Formula  System  Method  Remark  Result
silicon-rich hydrogenated amorphous silicon nitride (SiN:H) with 13% H (modelled as Si52N56H16)  reaction Si-H + H2 → Si-H + H2 of one molecule with one Si-H bond, at one 1.48 Å bond picked as typical, with the attacked Si bonded to 1 H and 3 N, and the leaving H to 1 Si  r²SCAN+rVV10  the glass is a bond-switching model; an exchange, so it measures only a rearrangement of the glass  change in zero-point energy on reaction, from the free gas and the empty glass to the reacted glass and the free by-product 0.00 eV
hydroxylated wurtzite ZnO(0001) surface with a bridging OH density of 5.6 nm⁻²  reaction O-SnBr3* + H2O → O-SnBr2(OH)* + HBr (co-reactant's ligand exchange; following O-H* + SnBr4 → O-SnBr3* + HBr; the grafted Sn is bonded to one O and one OH of the surface), surface supercell of 1.08 nm²  r²SCAN+rVV10  other bonds change too; the polar slab has an unscreened field; the reference surface relaxed to a lower form  zero-point energy correction to the reaction energy from the separated reactants to the separated products -0.01 eV
(100) surface of Si0.5Ge0.5 in the 2×1 reconstruction with one H at each end of every dimer  etch step (*Ge)(*Si)(*SiH)GeH + H2O2(g) → (*Ge)(*SiH)GeH(OH) + *Si(OH) (H2O2 breaking the Ge-Si back bond), bond cleavage at the Ge initially bound to H (1.54 Å), Si (2.40 Å), Si (2.46 Å) and Ge (2.44 Å), the broken bond being 2.40 Å long, 1.22 nm² cell  r²SCAN+rVV10  one random arrangement of the alloy  ZPE correction to ΔE_rxn (product relative to separated reactants) 0.05 eV
Ge(110), with one H on each top Ge atom  etch step (*Ge)(*GeH)2GeH + H(g) → Ge-H-Ge, with the radical bridging the two atoms whose bond has parted (H• breaking the Ge-Ge chain bond), 1.36 nm² cell  r²SCAN+rVV10  -  ZPE correction to ΔE_rxn (product relative to separated reactants) 0.09 eV
Si(100)-2×1 with the dangling bond of every dimer atom saturated by one I  etch step (*Si)2(*SiI)SiI + H(g) → Si-H-Si, with the radical bridging the two atoms whose bond has parted (H• breaking the Si-Si back bond), in-plane cell area of 1.18 nm²  r²SCAN+rVV10  includes the strain of a crowded layer  ZPE correction to ΔE_rxn (product relative to separated reactants) 0.15 eV
monoclinic ZrO2(-111) bearing 4.5 bridging OH per nm² (hydroxylated)  reaction O-Zr(NEt2)3* + H2O → O-Zr(NEt2)2(OH)* + HNEt2 (co-reactant's ligand exchange; following O-H* + Zr(NEt2)4 → O-Zr(NEt2)3* + HNEt2; the grafted Zr is bonded to two O of the surface), simulation cell of area 1.33 nm²  r²SCAN+rVV10  other bonds change too  zero-point energy correction to the reaction energy (separated reactants to separated products) 0.12 eV
(0001) surface of β-Si3N4 covered with OH (6.0 nm⁻²) and NH (6.0 nm⁻²)  reaction O-H* + Si2Cl6 → O-Si(SiCl3)Cl2* + HCl (first ligand exchange; SiCl3 = trichlorosilyl), simulation cell of area 1.50 nm²  r²SCAN+rVV10  -  zero-point energy correction to the reaction energy (separated reactants to separated products) -0.12 eV
fluorinated (-111) facet of m-HfO2 carrying 18.3 F per square nanometre  ligand transfer F* + SiF2Cl2 → Cl* + SiF3Cl, which hands Cl to a top Hf atom (originally bonded to 5 F and 3 O), cell area 1.31 nm²  r²SCAN+rVV10  other bonds change too; the product has a lower form; the starting site has a lower form; the surface is metastable, as it has a lower form  zero-point energy correction to the reaction energy, from separated reactants to separated products 0.01 eV
otherwise H-passivated 4H-SiC(0001) surface with bilayer-high steps  reaction CH3* + H* → CH4(g) (recombinative desorption) at an atom of a step's edge and a top atom bonded to it (C-CH3 and Si-H), surface supercell of 2.62 nm²  r²SCAN+rVV10  -  ΔZPE of reaction (to separated products) -0.08 eV
Ta(110) with a terrace Br density of 0.8 per nm²  etch step *TaBr3 + *Br → TaBr4(g) (the Ta is an adatom, and takes Br from the terrace), cell area 1.23 nm²  r²SCAN+rVV10  the open-shell product is less sure  ΔZPE of reaction with the products at infinite separation -0.02 eV
AlN(10-10), with one NH2 on each top Al and one H on each top N  reaction N-H* + AlH3(NMe3) → N-AlH2(NMe3)* + H2 (first ligand exchange), 0.93 nm² cell  r²SCAN+rVV10  other bonds change too  zero-point energy correction to the reaction energy (separated reactants to separated products) -0.15 eV
bare Ru(10-10)  etch step XeF2(g) → F (on 1 Ru) + XeF (on 2 Ru) (XeF2 breaking its Xe-F bond), 0.92 nm² cell  r²SCAN+rVV10  its electronic state is in doubt; r2SCAN+rVV10's magnetism here may be an artefact  ZPVE correction to ΔE_rxn (product relative to separated reactants) -0.01 eV
hydroxylated α-Al2O3(0001) surface (15.3 bridging OH nm⁻²)  reaction O-AlEt2* + OH → O-AlEt(OH)* + Et (ligand's substitution by a radical; following O-H* + AlEt3 → O-AlEt2* + C2H6; the grafted Al is bonded to one O and one OH of the surface), surface supercell of 1.37 nm²  r²SCAN+rVV10  -  zero-point energy correction to the reaction energy from the separated reactants to the separated products -0.01 eV
vitreous Zr2Al2O7  reaction Zr-O + HBr → Zr-Br + H-O of one molecule with one Zr-O bond, for one 2.03 Å bond chosen for a low-energy transition state, attacked Zr bonded to 7 O, leaving O bonded to 1 Al and 2 Zr at 104° and 129° to that bond  r²SCAN+rVV10  a learned potential made the glass; other bonds change too; the molecule falls apart with no barrier; the attacked bond doesn't fully break  ZPVE contribution to the reaction energy ΔE_r (w.r.t. the gas-phase reactant and guest-free glass) 0.18 eV
hydroxylated h-La2O3(0001) with 10.0 OH/nm²  reaction OH* + NH3 → NH2* + H2O (surface group's replacement), surface supercell of 1.20 nm²  r²SCAN+rVV10  the product isn't quite the equation's  zero-point energy correction to the reaction energy from the separated reactants to the separated products -0.08 eV
(100) facet of LiF  ligand transfer F* + CH3COOH → CH3COO* + HF, which hands CH3COO to a top Li atom (originally bonded to 5 F), cell area 1.18 nm²  r²SCAN+rVV10  the ligand ends on another atom  zero-point energy correction to the reaction energy, from separated reactants to separated products -0.07 eV